First-principles data

[r²SCAN ΔSCF on r²SCAN+rVV10 geometries] amorphous Si3N4 with 4.3 F and 4.3 NH per nm², F atom (in F5W; bonded to W; one of 5 alike) of reacted WF6 (split into F5W (on N) and F (on Si)), coverage 0.86 per nm² (remark: its lab check passed, but had no case like this; one small patch, and a learned potential made the glass; the surface is metastable, as it has a lower form; other products may be lower; less sure, as electrons probably drifted into a level that the hole pulls down): F 1s core-level binding energy (CLBE, from the surface's pre-adsorption vacuum level, aligned to one measured peak) = 690.70 eV
[r²SCAN ΔSCF on r²SCAN+rVV10 geometries] bare (10-10) face of GaN, F atom (bonded to Mo; F-Mo 1.85 Å) of intact adsorbed MoF6, at a coverage of 1.01/nm² (remark: its lab check passed, but had no case like this; less sure, as electrons probably drifted into a level that the hole pulls down): F 1s core-level binding energy (CLBE, from the surface's pre-adsorption vacuum level, aligned to one measured peak) = 689.11 eV
[r²SCAN ΔSCF on r²SCAN+rVV10 geometries] bare anatase TiO2(101), F atom (bonded to Ti of the surface) of reacted ClF3 (split into ClF2 (on O) and F (on Ti)), coverage 0.86 per nm² (remark: its lab check passed, but had no case like this; other products may be lower): F 1s core-level binding energy (CLBE, from the surface's pre-adsorption vacuum level, aligned to one measured peak) = 689.38 eV
[HSE06 ΔSCF on r²SCAN+rVV10 geometries] F-covered AlN(0001) (3 F per 4 topmost Al), surface F atom (bonded to Al; 0.1 Å below the adsorbate-free surface's top heavy atom; F-Al 1.66 Å; one of 3 alike) beside intact adsorbed SiH4, at a coverage of 1.00/nm² (remark: its lab check passed, but had no case like this; the slab has an unscreened polarization field; the slab's own field lowers the top's lines by roughly 0.55 eV against the substrate's; a bond of the surface opens): F 1s core-level binding energy (CLBE, from the surface's pre-adsorption vacuum level, aligned to one measured peak) = 690.24 eV
[PBEsol ΔSCF on r²SCAN+rVV10 geometries] bare (100) face of TiN, F atom (bonded to Ti of the surface) of the adsorbed product of the step WF6 → WF5* + F*, at a coverage of 0.86/nm² (remark: its lab check passed, but had no case like this; the program warned about the relaxation's electronic state; the product may have lower forms): F 1s binding energy (referenced to the Fermi level, calibrated to one measured line) = 683.89 eV
[PBEsol ΔSCF on r²SCAN+rVV10 geometries] bare θ-TaN(0001), ending in Ta, F atom (in C5HF6O2; bonded to C; one of 6 alike) of reacted hexafluoroacetylacetone (enol) (split into C5HF6O2 (on Ta) and H (on Ta)), at a coverage of 1.12/nm² (remark: its lab check passed, but had no case like this; the surface is metastable, as it has a lower form; other products may be lower): F 1s binding energy (referenced to the Fermi level, calibrated to one measured line) = 687.12 eV
[PBEsol ΔSCF on HSE06 geometries] amorphous HfO2 on amorphous InGa3Zn2O8, added F atom (bonded to 3 Hf at 2.20 to 2.31 Å; 2.1 Å into the amorphous HfO2 from the interface) at an O vacancy with added 2 F (charge 0; 1.4 Å into the amorphous HfO2 from the interface) in a stack (remark: atoms' shifts narrowly missed their lab check; one small model of the interface; includes a wider rearrangement of the stack): core-level F 1s binding energy (on a scale that puts the mean O 1s line of the amorphous HfO2 at 531 eV, calibrated to one measured line of each element) = 686.27 eV
[PBEsol ΔSCF on r²SCAN+rVV10 geometries] clean Mo(110) surface, F atom (bonded to C, and to Mo of the surface) of intact adsorbed CH3F, at a coverage of 0.89/nm² (remark: its lab check passed, but had no case like this): F 1s binding energy (referenced to the Fermi level, calibrated to one measured line) = 686.79 eV
[PBEsol ΔSCF on r²SCAN+rVV10 geometries] bare Ta(110), F atom (bonded to 3 Ta of the surface; one of 2 alike) of reacted XeF2 (split into Xe (with no bond to the surface) and 2 × F (on Ta)), coverage 0.81 per nm² (remark: its lab check passed, but had no case like this; other products may be lower): F 1s binding energy (referenced to the Fermi level, calibrated to one measured line) = 685.44 eV
[r²SCAN ΔSCF on r²SCAN+rVV10 geometries] bare α-Al2O3(0001), F atom (bonded to Si) of intact adsorbed SiF2, coverage 0.73 per nm² (remark: its lab check passed, but had no case like this; partly dissociated, with a bond stretched by over 18%; at best metastable, as a reacted form is lower): F 1s core-level binding energy (CLBE, from the surface's pre-adsorption vacuum level, aligned to one measured peak) = 690.87 eV
[RPBE ΔSCF on r²SCAN+rVV10 geometries] clean W(110) surface, F atom (in F4W; bonded to W) of the adsorbed product of the step WF5* → WF4* + F* (earlier: WF6 dissociates at its bond to F), at a coverage of 0.88/nm² (remark: its lab check passed, but had no case like this; the product may have lower forms): F 1s binding energy (referenced to the Fermi level, calibrated to one measured line) = 684.63 eV
[PBEsol ΔSCF on HSE06 geometries] SiO2 on Si0.75Ge0.25(110) pseudomorphic to Si, added F atom (bonded to 1 Si at 1.62 Å; 0.3 Å into the amorphous SiO2 from the interface) at a Si dangling bond (backed by three Si, a centre of the Pb family) with added F (charge 0; 0.3 Å into the Si0.75Ge0.25 from the interface) in a stack (remark: atoms' shifts narrowly missed their lab check; one small model of the interface): fluorine 1s core-electron binding energy (ref. Si0.75Ge0.25 VBM, single-line experimental calibration) = 685.48 eV
[HSE06 ΔSCF on r²SCAN+rVV10 geometries] clean m-HfO2(001), F atom (bonded to W, and to Hf of the surface; F-W 1.96 Å, F-surface Hf 2.36 Å) of intact adsorbed WF6, at a coverage of 0.95/nm² (remark: its lab check passed, but had no case like this; the surface is metastable, as it has a lower form; at best metastable, as a reacted form is lower; a bond of the surface opens): F 1s core-level binding energy (CLBE, from the surface's pre-adsorption vacuum level, aligned to one measured peak) = 691.73 eV
[PBEsol ΔSCF on HSE06 geometries] a-Al2O3 on a-InGaZn4O7, added F atom (bonded to 2 In at 2.10 to 2.14 Å with an angle of 106°; 1.0 Å into the amorphous InGaZn4O7 from the interface) at an O vacancy with added F (charge +1; 1.0 Å into the amorphous InGaZn4O7 from the interface) in a stack (remark: atoms' shifts narrowly missed their lab check; one small model of the interface; includes a wider rearrangement of the stack): F 1s photoelectron binding energy Eb (from the a-InGaZn4O7 valence-band top, scale anchored to one experimental line) = 683.68 eV
[RPBE ΔSCF on r²SCAN+rVV10 geometries] Ru(0001), with a quarter layer of O in hcp hollows (2×2), F atom (bonded to C) of intact adsorbed CF, coverage 0.99 per nm² (remark: its lab check passed, but had no case like this; at best metastable, as a reacted form is lower): F 1s binding energy (referenced to the Fermi level, calibrated to one measured line) = 685.75 eV
[HSE06 ΔSCF on HSE06+D3(BJ) geometries] single-layer MoS2 with an amorphous SiO2 overlayer, added F atom (bonded to 1 H at 1.08 Å; 1.3 Å into the amorphous SiO2 from the interface) at an S vacancy with added 2 F (charge -1; spin moment 1 μB; 0.7 Å into the monolayer MoS2 from the interface) in a stack (remark: atoms' shifts narrowly missed their lab check; one small model of the interface; the mean of any spin-split line; includes a wider rearrangement of the stack; atoms move off their sites): F 1s binding energy referenced to the valence band maximum of monolayer MoS2, single-line calibrated = 682.08 eV